Formula  Space group  Method  Calculated E_g [eV]
LaSH  P-6m2, No. 187  HSE06  2.81